Relaxed structures from a DFT study of interstitial H near the interface of amorphous Al2O3 on amorphous Si3N4

They can include metastable forms and reference structures, such as a clean host or a free molecule. Learned potentials proposed many of the starting structures, and made any amorphous part.

A periodic cell (Al52HN72O78Si54, net moment 1 μB), relaxed in r2SCAN:
257
Lattice="11 0 0 0 11 0 0 0 22.616" pbc="T T T"
Si 0.89 6.188 0.137
Si 5.847 1.115 0.209
N 6.619 2.657 0.193
O 0.118 4.731 0.207
N 4.525 4.804 0.314
N 10.75 1.916 0.391
N 0.137 10.224 0.432
O 0.028 7.513 0.5
Si 10.151 8.878 0.706
Al 2.013 9.881 0.739
N 2.287 3.209 0.79
Si 6.007 4.153 0.775
Al 8.821 2.352 0.937
O 8.621 0.548 1.079
Si 3.184 1.731 1.063
N 2.196 6.017 1.195
N 1.988 0.597 1.319
Si 3.137 4.596 1.31
Si 3.29 7.306 1.438
N 6.897 9.117 1.353
Si 0.321 0.647 1.501
N 8.785 6.02 1.655
N 6.089 0.566 1.794
N 2.477 8.676 2.03
Si 7.516 10.683 1.962
N 9.507 8.982 2.25
N 6.438 4.625 2.352
N 4.705 6.976 2.379
N 4.06 1.874 2.536
Si 5.867 8.332 2.512
Si 8.669 7.474 2.609
N 8.851 3.145 2.661
Si 8.159 4.724 2.656
Si 4.909 0.393 3.034
N 3.672 4.479 2.994
N 10.934 0.314 3.135
N 4.838 9.572 3.116
Si 5.105 5.434 3.172
N 7.104 7.467 3.334
Si 3.192 9.291 3.461
Si 9.71 10.122 3.576
N 8.101 10.769 3.616
Si 3.383 2.923 3.719
N 2.861 10.952 3.894
N 1.697 2.499 3.965
N 9.516 7.204 4.025
Si 1.341 0.833 4.053
N 0.39 4.925 4.114
Si 8.875 3.091 4.422
N 8.441 4.963 4.434
N 5.624 0.712 4.538
Si 10.173 5.813 4.678
Si 7.239 6.423 4.703
N 5.704 5.631 4.785
Si 7.23 0.428 4.956
Si 0.724 3.565 4.968
N 2.75 8.794 5.109
N 10.054 9.498 5.15
N 7.693 2.186 5.275
N 4.039 2.783 5.344
N 10.249 2.787 5.481
Si 9.354 7.963 5.566
Si 2.733 10.493 5.592
N 1.178 0.243 5.682
Si 4.912 1.384 5.894
N 7.652 7.466 5.981
N 10.27 6.674 6.202
N 7.219 10.304 6.327
Si 10.89 10.415 6.35
Si 5.206 5.524 6.414
N 1.506 3.718 6.509
Si 2.954 7.824 6.47
N 3.834 0.274 6.616
Si 3.178 3.436 6.688
N 4.639 7.239 6.696
Si 7.195 2.906 6.792
N 9.747 0.501 7.035
N 3.792 4.952 7.047
Si 7.197 8.661 7.071
N 6.066 1.643 7.179
Si 10.049 2.163 7.16
N 6.293 4.38 7.248
N 1.851 6.723 7.23
Si 8.371 10.691 7.537
Si 0.172 6.494 7.569
N 0.456 9.422 7.618
N 8.791 8.996 7.674
N 8.637 2.882 7.808
N 3.196 8.975 7.825
N 3.504 2.52 8.119
Si 0.883 3.915 8.135
Si 3.54 0.827 8.214
Si 2.94 5.829 8.244
Si 4.567 7.994 8.222
N 0.263 2.368 8.468
N 10.697 5.06 8.468
N 6.192 8.426 8.544
Si 10.169 8.855 8.615
Si 1.837 9.642 8.624
N 2.061 0.311 8.815
Si 6.278 1.12 8.822
N 7.63 0.053 9.045
Si 6.055 4.069 9.028
N 10.686 7.36 8.964
N 2.156 4.588 9.071
N 4.783 0.483 9.37
N 3.833 6.878 9.377
Si 8.31 3.251 9.469
N 6.72 2.556 9.573
Si 3.274 3.42 9.591
N 7.526 4.822 9.563
Si 1.196 1.524 9.674
Si 10.593 6.029 9.948
N 4.68 4.303 9.994
N 9.931 9.785 9.973
Si 6.202 8.442 10.28
N 1.62 9.137 10.26
Si 8.4 10.33 10.43
N 2.347 2.439 10.624
Al 3.084 8.113 10.69
N 9.365 3.074 10.815
O 6.304 6.75 10.821
N 4.713 9.107 10.836
Si 7.677 5.752 10.885
O 9.228 6.199 10.922
Si 4.596 10.851 10.94
N 0.289 0.826 10.973
Al 4.583 5.799 11.039
Si 0.318 10.034 10.953
O 0.732 5.914 11.06
N 7.485 9.053 11.188
Si 9.859 1.6 11.559
N 8.673 0.43 11.677
O 3.267 0.1 11.935
O 3.451 6.902 11.939
N 5.686 0.451 12.119
Al 2.651 1.753 12.307
Al 9.229 4.012 12.416
O 7.668 4.977 12.417
O 0.008 9.573 12.427
O 4.98 5.141 12.775
Al 0.941 5.801 12.762
Al 7.359 0.321 12.886
Al 7.297 8.476 12.965
O 3.982 2.768 13.067
O 9.844 2.333 13.181
O 1.977 4.429 13.33
O 10.555 4.727 13.262
Al 5.359 1.783 13.424
O 6.155 7.244 13.426
Al 4.728 10.269 13.395
Al 4.3 7.289 13.47
O 1.435 1.699 13.706
O 1.141 7.197 13.699
Al 9.933 9.747 13.699
Al 6.492 5.495 13.785
O 8.877 8.289 13.789
O 7.097 1.801 13.912
Al 0.612 3.356 13.897
Al 3.675 4.404 13.906
O 3.902 8.89 13.903
O 6.614 9.861 13.888
O 8.739 10.919 14.258
O 4.493 0.62 14.491
O 3.76 6.153 14.709
Al 8.807 1.716 14.844
O 0.267 9.879 14.885
O 7.9 5.96 15.024
Al 0.873 8.216 14.997
Al 1.001 0.542 15.051
O 5.967 4.287 15.127
Al 8.83 7.42 15.369
O 8.762 3.426 15.481
Al 7.465 10.266 15.557
O 10.503 1.259 15.712
O 0.559 3.561 15.675
O 3.404 3.69 15.651
O 10.528 7.407 15.942
O 2.343 0.141 16.111
Al 4.263 0.287 16.212
Al 7.483 4.579 16.151
Al 3.071 6.768 16.175
O 2.183 8.293 16.174
O 8.101 8.755 16.333
O 8.166 0.879 16.438
O 6.032 10.714 16.44
Al 4.969 3.494 16.504
Al 10.078 3.58 16.643
O 1.737 5.687 16.569
Al 1.981 3.937 16.667
O 4.877 1.792 16.924
Al 5.887 7.262 17.099
Al 0.168 6.312 17.179
Al 6.62 1.327 17.311
O 6.819 3.232 17.35
O 9.794 5.194 17.336
Al 2.344 9.716 17.252
Al 9.91 0.807 17.359
O 6.793 5.739 17.47
O 4.165 6.831 17.55
O 3.993 10.11 17.588
O 9.607 2.496 17.963
O 4.568 4.253 18.085
O 9.555 10.182 18.063
Al 8.197 8.928 18.24
O 1.536 3.425 18.3
O 6.349 8.537 18.281
O 0.486 0.802 18.358
O 1.365 9.265 18.599
Al 5.432 10.056 18.627
Al 6.332 4.453 18.714
O 6.715 0.362 18.838
O 0.812 6.444 18.799
O 9.036 7.454 18.814
Al 3.801 6.22 19.183
Al 10.988 10.271 19.271
Al 1.494 1.914 19.405
Al 9.23 5.775 19.356
Al 9.222 3.168 19.519
Al 4.037 3.379 19.621
O 7.937 4.501 19.569
O 3.289 1.792 19.675
O 10.379 4.468 19.766
Al 1.324 7.81 19.849
Al 1.15 4.824 19.9
O 3.004 4.837 19.942
H 5.95 6.931 19.9
O 3.157 7.685 19.943
O 5.438 6.098 19.995
O 5.722 3.46 20.147
O 7.988 9.415 20.093
O 4.541 10.146 20.163
Al 7.905 0.282 20.288
O 8.119 2.085 20.336
O 10.901 8.775 20.408
O 9.79 0.236 20.451
Al 9.25 8.171 20.597
O 1.418 0.531 20.694
Al 3.338 0.337 20.942
O 1.092 3.151 20.903
O 9.099 6.442 21.079
Al 7.215 3.399 21.196
O 1.181 6.32 21.152
Al 4.101 8.68 21.158
O 5.918 8.046 21.456
Al 10.946 0.5 21.689
O 6.76 0.048 21.776
O 2.861 9.739 21.858
Al 5.292 6.306 22.008
Al 7.078 9.219 22.142
O 8.795 3.724 22.247
O 6.838 5.257 22.256
O 8.889 8.768 22.271
N 4.198 1.187 22.391
Al 8.723 5.475 22.515
O 3.909 7.451 22.512
Si 0.806 3.248 22.553

A periodic cell (Al52HN72O78Si54, net moment 1 μB), relaxed in HSE06:
257
Lattice="11 0 0 0 11 0 0 0 22.616" pbc="T T T"
Si 0.908 6.189 0.11
Si 5.855 1.117 0.221
N 6.663 2.637 0.22
O 0.145 4.736 0.222
N 4.532 4.7 0.308
N 10.75 1.905 0.402
N 0.163 10.218 0.438
O 0.053 7.505 0.518
Si 10.186 8.871 0.721
Al 2.042 9.883 0.728
N 2.276 3.196 0.796
Si 6.031 4.125 0.797
Al 8.806 2.345 0.946
O 8.621 0.533 1.094
Si 3.192 1.729 1.064
N 2.278 6.033 1.089
N 2 0.592 1.325
Si 3.146 4.574 1.302
N 6.907 9.108 1.33
Si 3.395 7.297 1.353
Si 0.331 0.64 1.504
N 8.79 6.013 1.657
N 6.081 0.544 1.798
N 2.566 8.656 1.966
Si 7.515 10.678 1.978
N 9.521 8.969 2.256
N 6.452 4.616 2.362
N 4.736 6.961 2.369
N 4.07 1.868 2.535
Si 5.891 8.316 2.499
Si 8.686 7.462 2.614
N 8.854 3.139 2.673
Si 8.172 4.718 2.663
Si 4.899 0.373 3.043
N 3.677 4.476 2.986
N 10.95 0.293 3.134
N 4.876 9.551 3.123
Si 5.117 5.429 3.169
N 7.122 7.462 3.327
Si 3.233 9.251 3.437
Si 9.717 10.112 3.579
N 8.107 10.758 3.623
Si 3.39 2.915 3.716
N 2.897 10.922 3.874
Si 1.368 0.806 4.037
N 1.708 2.478 3.966
N 9.51 7.188 4.039
N 0.38 4.903 4.118
Si 8.882 3.086 4.43
N 8.448 4.953 4.44
N 5.632 0.705 4.537
Si 10.172 5.797 4.688
Si 7.259 6.421 4.697
N 5.718 5.633 4.781
Si 7.236 0.423 4.965
Si 0.729 3.545 4.968
N 2.782 8.765 5.088
N 10.056 9.486 5.149
N 7.703 2.175 5.283
N 4.047 2.776 5.339
N 10.253 2.777 5.488
Si 9.354 7.957 5.58
Si 2.759 10.46 5.577
N 1.202 0.198 5.655
Si 4.915 1.377 5.89
N 7.655 7.463 5.981
N 10.275 6.665 6.204
N 7.233 10.297 6.332
Si 10.904 10.398 6.341
Si 5.22 5.513 6.41
N 1.516 3.707 6.502
Si 2.97 7.807 6.463
N 3.839 0.264 6.606
Si 3.186 3.425 6.684
N 4.648 7.221 6.704
Si 7.2 2.889 6.801
N 9.769 0.49 7.034
N 3.806 4.939 7.04
Si 7.205 8.657 7.073
N 6.07 1.625 7.172
Si 10.056 2.154 7.162
N 6.301 4.366 7.246
N 1.865 6.711 7.219
Si 8.392 10.68 7.535
Si 0.188 6.487 7.566
N 0.467 9.404 7.61
N 8.808 8.982 7.658
N 8.641 2.863 7.813
N 3.203 8.967 7.809
N 3.513 2.507 8.112
Si 0.896 3.908 8.125
Si 3.547 0.815 8.207
Si 2.956 5.821 8.233
Si 4.574 7.988 8.223
N 0.272 2.364 8.462
N 10.711 5.053 8.459
N 6.2 8.42 8.541
Si 10.182 8.842 8.609
Si 1.845 9.633 8.617
N 2.064 0.302 8.805
Si 6.282 1.1 8.812
N 7.639 0.038 9.04
Si 6.054 4.053 9.02
N 10.702 7.349 8.962
N 2.167 4.58 9.058
N 4.788 0.469 9.365
N 3.839 6.873 9.37
Si 8.304 3.232 9.471
N 6.716 2.539 9.557
Si 3.28 3.411 9.58
N 7.52 4.799 9.572
Si 1.202 1.517 9.668
Si 10.6 6.013 9.941
N 4.681 4.297 9.987
N 9.931 9.773 9.963
Si 6.203 8.429 10.278
N 1.625 9.133 10.252
Si 8.401 10.313 10.429
N 2.353 2.431 10.614
Al 3.089 8.105 10.684
N 9.354 3.052 10.815
O 6.314 6.739 10.815
N 4.713 9.098 10.819
Si 7.681 5.735 10.889
O 9.23 6.179 10.903
Si 0.318 10.029 10.944
Si 4.597 10.84 10.937
N 0.287 0.819 10.962
Al 4.592 5.789 11.039
O 0.73 5.888 11.056
N 7.478 9.047 11.192
Si 9.855 1.585 11.561
N 8.68 0.402 11.684
O 3.273 0.105 11.926
O 3.455 6.889 11.927
N 5.686 0.433 12.122
Al 2.656 1.755 12.301
Al 9.23 3.992 12.415
O 7.679 4.976 12.424
O 10.997 9.569 12.415
O 4.985 5.144 12.787
Al 0.944 5.787 12.756
Al 7.36 0.315 12.892
Al 7.288 8.482 12.974
O 3.983 2.761 13.083
O 9.824 2.317 13.173
O 10.568 4.697 13.247
O 1.99 4.43 13.34
Al 5.353 1.768 13.425
O 6.159 7.241 13.424
Al 4.739 10.257 13.399
Al 4.305 7.271 13.46
O 1.427 1.702 13.694
O 1.113 7.187 13.688
Al 9.918 9.759 13.684
Al 6.5 5.498 13.807
O 8.865 8.301 13.796
O 7.086 1.798 13.903
Al 0.632 3.359 13.904
Al 3.687 4.406 13.933
O 3.906 8.876 13.864
O 6.607 9.863 13.911
O 8.726 10.924 14.268
O 4.508 0.602 14.499
O 3.758 6.16 14.714
Al 8.79 1.726 14.841
O 0.259 9.883 14.864
Al 0.983 0.547 15.037
O 7.889 5.976 15.047
Al 0.855 8.213 14.979
O 5.961 4.313 15.15
Al 8.811 7.44 15.378
O 8.739 3.435 15.476
Al 7.449 10.286 15.582
O 10.491 1.264 15.707
O 0.562 3.56 15.679
O 3.412 3.708 15.68
O 10.512 7.417 15.937
O 2.325 0.157 16.094
O 2.172 8.299 16.146
Al 4.249 0.313 16.215
Al 7.468 4.604 16.198
Al 3.065 6.776 16.178
O 8.102 8.78 16.35
O 8.145 0.9 16.434
Al 4.984 3.526 16.549
O 6.024 10.714 16.512
Al 10.064 3.588 16.62
O 1.723 5.698 16.562
Al 1.977 3.952 16.68
O 4.883 1.809 16.921
Al 0.145 6.307 17.16
Al 5.868 7.287 17.18
Al 2.322 9.722 17.218
Al 6.628 1.389 17.334
O 9.767 5.197 17.312
Al 9.911 0.827 17.358
O 6.793 3.279 17.382
O 6.778 5.774 17.504
O 4.143 6.843 17.563
O 3.963 10.123 17.559
O 9.594 2.511 17.945
O 4.532 4.268 18.12
O 9.552 10.213 18.072
Al 8.214 8.954 18.24
O 1.503 3.443 18.307
O 6.363 8.589 18.332
O 0.48 0.825 18.365
Al 5.436 10.128 18.547
O 1.347 9.271 18.566
O 6.733 0.405 18.85
Al 6.253 4.604 18.84
O 0.774 6.446 18.779
O 9.038 7.478 18.833
Al 3.822 6.186 19.201
Al 0 10.294 19.271
Al 1.482 1.932 19.417
Al 9.203 5.801 19.382
Al 9.191 3.205 19.48
O 7.915 4.529 19.599
O 3.272 1.813 19.689
Al 4.031 3.393 19.656
O 10.351 4.489 19.757
Al 1.309 7.806 19.807
Al 1.122 4.821 19.875
O 3.127 7.669 19.93
O 2.953 4.824 19.962
O 5.376 5.991 20.008
O 8.026 9.443 20.113
O 4.518 10.168 20.099
O 5.719 3.414 20.179
Al 7.932 0.317 20.272
O 8.152 2.107 20.338
H 6.346 8.179 20.32
O 10.927 8.795 20.404
O 9.805 0.244 20.46
Al 9.288 8.189 20.6
O 1.428 0.521 20.691
Al 3.348 0.349 20.927
O 1.048 3.142 20.905
O 1.142 6.328 21.125
O 9.086 6.468 21.098
Al 4.079 8.686 21.074
Al 7.226 3.39 21.206
O 6.017 8.22 21.236
Al 10.962 0.499 21.693
O 6.785 0.084 21.773
Al 5.22 6.046 21.806
O 2.894 9.726 21.853
Al 7.176 9.32 22.155
O 8.804 3.73 22.274
O 6.829 5.222 22.25
O 8.933 8.788 22.276
N 4.208 1.186 22.392
O 4.141 7.432 22.446
Al 8.713 5.477 22.519
Si 0.797 3.241 22.557

A periodic cell (Al52HN72O78Si54, charge -1), relaxed in HSE06:
257
Lattice="11 0 0 0 11 0 0 0 22.616" pbc="T T T"
Si 0.86 6.193 0.135
O 3.9 7.6 0.093
Si 5.841 1.155 0.216
N 6.569 2.705 0.183
O 0.112 4.73 0.205
N 10.752 1.942 0.395
N 4.519 4.931 0.393
N 0.112 10.245 0.432
O 0.002 7.525 0.472
Si 10.137 8.89 0.713
N 2.304 3.234 0.778
Si 5.982 4.202 0.776
Al 1.989 9.899 0.762
Al 8.835 2.401 0.945
O 8.645 0.609 1.105
Si 3.171 1.743 1.07
H 6.244 7.122 1.117
N 2.139 6.028 1.218
N 1.961 0.623 1.325
Si 3.125 4.633 1.34
N 6.974 9.215 1.397
Si 0.294 0.662 1.504
Si 3.175 7.333 1.568
N 8.757 6.045 1.669
N 6.111 0.645 1.809
Si 7.527 10.759 1.984
N 2.326 8.702 2.098
N 9.538 8.968 2.275
N 6.394 4.681 2.367
Si 5.823 8.274 2.372
N 4.038 1.86 2.545
N 4.476 7.018 2.646
Si 8.598 7.514 2.605
N 8.814 3.179 2.669
Si 8.113 4.756 2.668
Si 4.906 0.383 3.004
N 3.633 4.459 3.027
N 4.791 9.589 2.96
N 10.928 0.316 3.14
Si 5.037 5.458 3.227
N 7.033 7.494 3.325
Si 3.185 9.288 3.454
Si 9.712 10.122 3.581
N 8.122 10.806 3.633
Si 3.359 2.904 3.723
N 2.856 10.954 3.909
Si 1.337 0.827 4.047
N 1.671 2.499 3.971
N 0.338 4.939 4.133
N 9.374 7.195 4.066
Si 8.845 3.112 4.426
N 5.607 0.663 4.537
N 8.417 4.956 4.453
Si 10.108 5.817 4.684
Si 7.234 6.459 4.686
N 5.718 5.618 4.814
Si 7.223 0.433 4.959
Si 0.698 3.573 4.964
N 2.787 8.807 5.123
N 10.043 9.491 5.155
N 7.669 2.19 5.282
N 4.024 2.757 5.346
N 10.223 2.798 5.487
Si 9.305 7.981 5.601
Si 2.725 10.496 5.589
N 1.169 0.239 5.68
Si 4.898 1.359 5.885
N 7.611 7.476 6.003
N 10.249 6.691 6.2
N 7.217 10.308 6.334
Si 10.884 10.41 6.343
Si 5.213 5.516 6.425
N 1.499 3.72 6.5
Si 2.968 7.83 6.475
N 3.82 0.266 6.627
Si 3.17 3.425 6.682
N 4.633 7.223 6.729
Si 7.175 2.893 6.802
N 9.75 0.501 7.039
N 3.791 4.94 7.039
Si 7.176 8.673 7.082
N 6.048 1.626 7.176
Si 10.038 2.166 7.153
N 1.854 6.727 7.218
N 6.28 4.362 7.269
Si 8.376 10.689 7.531
Si 0.173 6.502 7.552
N 0.457 9.42 7.612
N 8.794 8.99 7.656
N 8.621 2.865 7.814
N 3.197 8.969 7.844
N 3.49 2.517 8.121
Si 0.881 3.919 8.12
Si 3.534 0.825 8.217
Si 2.941 5.828 8.224
Si 4.562 7.99 8.242
N 0.256 2.376 8.461
N 10.697 5.067 8.451
N 6.185 8.431 8.557
Si 10.172 8.852 8.604
Si 1.833 9.644 8.623
N 2.052 0.313 8.816
Si 6.268 1.101 8.813
N 7.621 0.035 9.037
Si 6.038 4.046 9.03
N 10.695 7.361 8.955
N 2.149 4.596 9.06
N 4.776 0.472 9.371
N 3.827 6.868 9.384
Si 8.293 3.232 9.471
N 6.705 2.535 9.569
Si 3.259 3.424 9.582
N 7.506 4.796 9.573
Si 1.187 1.531 9.666
Si 10.591 6.026 9.933
N 4.667 4.296 9.996
N 9.923 9.78 9.96
Si 6.199 8.434 10.288
N 1.612 9.14 10.255
Si 8.392 10.319 10.421
N 2.332 2.45 10.62
Al 3.075 8.115 10.685
N 9.354 3.062 10.809
O 6.308 6.743 10.824
N 4.707 9.096 10.838
Si 7.677 5.735 10.881
O 9.218 6.197 10.892
Si 0.308 10.041 10.94
Si 4.589 10.841 10.94
N 0.276 0.827 10.958
Al 4.569 5.807 11.015
O 0.716 5.909 11.057
N 7.485 9.042 11.189
Si 9.846 1.591 11.553
N 8.663 0.42 11.659
O 3.259 0.112 11.903
O 3.434 6.899 11.93
N 5.688 0.42 12.118
Al 2.669 1.761 12.295
Al 9.246 3.986 12.417
O 7.686 4.966 12.41
O 10.997 9.579 12.41
O 4.977 5.19 12.776
Al 0.959 5.801 12.753
Al 7.368 0.306 12.882
Al 7.329 8.462 12.966
O 4.011 2.771 13.056
O 9.817 2.31 13.164
O 10.594 4.688 13.242
O 2.018 4.454 13.334
Al 5.357 1.751 13.424
Al 4.326 7.242 13.448
Al 4.785 10.226 13.401
O 6.188 7.241 13.453
O 1.451 1.708 13.696
O 1.133 7.192 13.701
Al 9.951 9.732 13.703
Al 6.521 5.49 13.781
O 8.902 8.274 13.789
O 7.093 1.772 13.911
Al 0.677 3.371 13.914
Al 3.714 4.409 13.926
O 3.96 8.849 13.895
O 6.643 9.845 13.882
O 8.759 10.912 14.247
O 4.477 0.585 14.463
Al 8.826 1.706 14.835
O 3.829 6.171 14.758
O 0.296 9.873 14.866
Al 1.021 0.54 15.046
O 7.919 5.952 14.998
Al 0.887 8.206 15.008
O 5.982 4.27 15.082
Al 8.84 7.41 15.383
O 8.785 3.414 15.464
O 3.421 3.683 15.628
Al 7.501 10.271 15.554
O 10.524 1.257 15.702
O 0.603 3.554 15.683
O 10.544 7.408 15.951
O 2.357 0.129 16.104
Al 7.496 4.563 16.128
Al 4.284 0.274 16.192
Al 3.101 6.781 16.21
O 2.2 8.301 16.175
O 8.13 8.767 16.312
O 8.193 0.876 16.434
O 6.056 10.736 16.385
Al 4.995 3.477 16.483
Al 10.104 3.576 16.63
O 1.765 5.692 16.567
Al 2.025 3.947 16.686
O 4.886 1.777 16.878
Al 0.186 6.297 17.18
Al 6.627 1.333 17.282
O 6.806 3.233 17.32
O 9.821 5.188 17.288
Al 2.368 9.721 17.265
Al 9.935 0.818 17.358
O 6.839 5.712 17.384
O 4.151 6.902 17.59
O 4.021 10.126 17.58
O 9.617 2.503 17.954
O 4.515 4.186 18.029
Al 5.889 7.019 18.032
O 9.598 10.19 18.044
O 6.39 8.654 18.242
Al 8.23 8.971 18.218
O 0.505 0.813 18.349
O 1.525 3.435 18.302
O 1.403 9.28 18.623
Al 6.273 4.506 18.74
Al 5.424 10.106 18.669
O 6.704 0.401 18.827
O 0.828 6.459 18.794
O 8.988 7.454 18.818
Al 3.81 6.228 19.285
Al 0.011 10.293 19.282
Al 1.485 1.931 19.414
Al 9.191 5.796 19.411
Al 9.192 3.192 19.495
O 5.554 6.112 19.529
Al 4.024 3.384 19.597
O 7.921 4.512 19.552
O 3.27 1.801 19.69
O 10.358 4.492 19.75
Al 1.135 4.832 19.896
O 2.989 4.828 19.942
Al 1.321 7.814 19.867
O 3.15 7.676 20.041
O 5.698 3.458 20.131
O 8.01 9.464 20.063
O 4.504 10.165 20.175
Al 7.903 0.319 20.289
O 8.108 2.12 20.343
O 9.792 0.274 20.436
O 10.886 8.782 20.385
Al 9.224 8.203 20.599
O 1.394 0.542 20.689
O 1.071 3.163 20.898
Al 3.316 0.348 20.962
O 9.079 6.471 21.102
Al 7.181 3.451 21.198
O 1.155 6.316 21.15
Al 4.095 8.698 21.225
O 5.866 8.138 21.474
Al 10.929 0.525 21.693
O 6.761 0.089 21.78
O 2.829 9.77 21.874
O 6.823 5.237 22.215
Al 7.061 9.269 22.188
O 8.783 3.745 22.265
O 8.877 8.803 22.268
N 4.186 1.185 22.41
Al 8.666 5.496 22.529
Al 5.424 6.581 22.467
Si 0.815 3.262 22.553
